Simulation summary

crystal & symmetry & case & method & remark & result \\
\hline
rhombohedral I6 K1 Na2 Y1 & R3 & neutral vacancy on the Na sublattice (site 2 of 2), 30-atom simulation cell & RS-DDH & - & calculated largest spacing between adjacent energy levels near the Fermi level 4.371 eV; calculated HOMO-LUMO energy gap ΔE$_{HL}$ 0.000 eV; net μ$_{spin}$ per cell 1 μB; largest on-site spin moment 0.124 μB \\
cubic Nb1 W4 Zr1 & F-43m & Ta atom occupying a Zr lattice site, substituted fraction x = 1/4 & GGA-PBEsol & - & average DOS within approximately ±0.4 eV of the Fermi level 0.727 states/eV per atom \\
trigonal Hf2 S5 Se3 Sn2 & P3m1 & As atom occupying a S lattice site (site 4 of 5), substituted fraction x = 1/15 & r2SCAN+D3(BJ)-ATM & doubtful: the moment doesn't fit the electron count, so bands are partly filled on this k-mesh & calculated largest spacing between adjacent energy levels near the Fermi level 0.695 eV; calculated HOMO-LUMO energy gap ΔE$_{HL}$ 0.000 eV \\
tetragonal Au1 C2 K1 & P4/mmm & Hg atom occupying an Au lattice site, substituted fraction x = 1/8 & vdW-DF & - & calculated largest spacing between adjacent energy levels near the Fermi level 1.854 eV; calculated HOMO-LUMO energy gap ΔE$_{HL}$ 0.000 eV \\
monoclinic Se3 Y1 Zr1(010) surface & P2$_1$/m & film thickness 5.7 Å & r²SCAN & - & mean distance to the closest neighbouring atom 2.634 Å; film thickness (nucleus to nucleus) 6.698 Å; shortest interatomic distance d$_{min}$ 2.533 Å \\
L12 Pt$_3$Ag & Pm-3m & Lu atom occupying an Ag lattice site, substituted fraction x = 1/8 & r²SCAN & - & average DOS within approximately ±0.4 eV of the Fermi level 0.792 states/eV per atom \\
orthorhombic Al3 Co1 & Cmcm & neutral vacancy on the Al sublattice (13-fold site), 24-atom simulation cell & BEEF-vdW & - & average DOS within approximately ±0.4 eV of the Fermi level 0.414 states/eV per atom \\
tetragonal As3 Si1 Ti2 & P-4m2 & Ta atom occupying a Ti lattice site, substituted fraction x = 1/8 & rev-vdW-DF2 & - & average DOS within approximately ±0.4 eV of the Fermi level 0.336 states/eV per atom \\
Al2PAs & Pca21 & neutral P vacancy, 32-atom cell & GGA-PBEsol & doubtful & net μ$_{spin}$ per cell 0.172 μB; largest on-site spin moment 0.017 μB \\
monoclinic Cu2 Hg1 S1 Se3 Si1(010) surface & Cm & film thickness 4.0 Å & r²SCAN & - & electron affinity χ 4.54 eV \\
tetragonal Hf2 O8 Si1 Ti1 & I-4m2 & - & HSE & - & calculated largest spacing between adjacent energy levels near the Fermi level 5.487 eV; calculated HOMO-LUMO energy gap ΔE$_{HL}$ 5.487 eV \\
cubic B1 Mn2 Rh6(111) surface & Fm-3m & film thickness 17.9 Å & r²SCAN & - & vacuum work function 4.73 eV \\
tetragonal Ag1 Ca3 Pd2(110) surface & P4/mmm & film thickness 7.5 Å & HISS & - & vacuum work function 3.10 eV \\
B8 aluminum monophosphide & - & Ir atom occupying an Al lattice site, substituted fraction x = 1/24 & HSE & - & average DOS within approximately ±0.4 eV of the Fermi level 0.093 states/eV per atom \\
tetragonal Cr2 Rh3 Zn1(101) surface & P4/mmm & film thickness 5.7 Å & r²SCAN & - & average DOS within approximately ±0.2 eV of the Fermi level 0.994 states/eV per atom; DOS spin polarization near E$_F$ 66.13 %; largest on-site spin moment 3.574 μB \\
trigonal Ag3 Au1 Bi2 In2 Sn2 & P3m1 & - & HSE & - & average DOS within approximately ±0.4 eV of the Fermi level 0.335 states/eV per atom \\
cubic Ag7 Pt1 & Fm-3m & neutral vacancy on the Pt sublattice, platinum-rich, 32 atoms/cell & r2SCAN+SOC & doubtful: it includes the strain energy of another functional's geometry & formation energy E$_f$ 1.40 eV \\
tetragonal As5 In7 Sb2 & I-4m2 & neutral vacancy on the In sublattice (site 4 of 4), 28-atom supercell, referenced to the pure elements & r2SCAN+rVV10 & doubtful: it includes the strain energy of another functional's geometry & formation energy E$_f$ 4.01 eV \\
trigonal Ag1 Lu1 Te2(11-20) surface & P-3m1 & film thickness 10.6 Å & HSE12s & - & calculated E$_g$^dir 1.671 eV \\
hexagonal Mg3 Rh2 Y3 Zn1(10-10) surface & P-62m & film thickness 19.2 Å & HSE & - & average DOS within approximately ±0.2 eV of the Fermi level 0.551 states/eV per atom \\
monoclinic S3 Te1 W2 & P2/m & - & r2SCAN+D3(BJ) & - & calculated electronic band gap 0.76 eV \\
ZnGaAlSe3Te & P1 & As substituting for Te, 1 in 5 & r2SCAN+D3(BJ)-ATM & doubtful: it includes the strain energy of another functional's geometry & substitution energy 1.15 eV \\
trigonal Ga1 Hf6 In1 N1 & P3m1 & - & HSE & - & calculated electronic band gap 0.00 eV \\
tetragonal Ag2 Pd1 Sc3 & P4/mmm & - & PET-OMat-S (machine-learned potential) & without LO-TO splitting & top zone-centre optical mode 218 1/cm \\